1. hafnon (hafnium silicate), complex formed by H at an interstitial site and H at an interstitial site, q = 0, point group C2: RPBE at r2SCAN's lattice H–H bond length at the defect 0.736 Å
2. wurtzite gallium nitride (space group No. 186), complex formed by H at an interstitial site and H at an interstitial site, trigonal C_3v center, charge q = 0: HSE06 at r2SCAN's lattice H–H bond length at the defect 0.732 Å
3. 4H-silicon carbide (space group No. 186), complex formed by H at an interstitial site and H at an interstitial site, 4H polytype, charge state 0, C_3v symmetry: HSE06 at r2SCAN's lattice H–H bond length at the defect 0.750 Å
4. silicon-I, complex formed by H at an interstitial site and H at an interstitial site, charge 0, nearly D2d symmetry: PBEsol at r2SCAN's lattice d(H–H) at the defect (64-site cell, 1 k-point) 0.802 Å
5. diamond-cubic Ge (space group Fd-3m), interstitial H next to interstitial H, at the measured lattice, charge 0, Cs symmetry: HSE06 (remark: the cell may be too small) d(H–H) at the defect (64-site cell, 1 k-point) 0.758 Å
6. periclase (magnesium oxide), complex formed by H at an interstitial site and H at an interstitial site, trigonal C_3v center, charge q = 0: r2SCAN (remark: the structure may be metastable in r2SCAN; the structure changed as it relaxed) d(H–H) at the defect (78-site cell, 1 k-point) 0.793 Å, net integrated spin magnetization 0 μB
7. disilicon dinitride oxide (space group No. 36), complex formed by H at an interstitial site and H at an interstitial site, charge state 0, Cs symmetry: RPBE at r2SCAN's lattice H–H bond length at the defect 0.734 Å
8. beta-silicon nitride, complex formed by H at an interstitial site and H at an interstitial site, charge state 0, C_3h symmetry: PBEsol at r2SCAN's lattice H–H bond length at the defect 0.758 Å
9. 2H-WS2 (space group P63/mmc), interstitial H next to interstitial H, 2H polytype, at the measured lattice, charge 0, C2h symmetry: r2SCAN H–H bond length at the defect 0.748 Å, net integrated spin magnetization 0 μB
10. alpha-alumina (space group No. 167), complex formed by H at an interstitial site and H at an interstitial site, C_i configuration in charge state 0: RPBE at r2SCAN's lattice H–H bond length at the defect 0.720 Å
11. beta-gallium oxide (space group No. 12), complex formed by H at an interstitial site and H at an interstitial site, charge state 0, Cs symmetry: PBEsol at r2SCAN's lattice (remark: the structure may be metastable in r2SCAN) H–H bond length at the defect 0.764 Å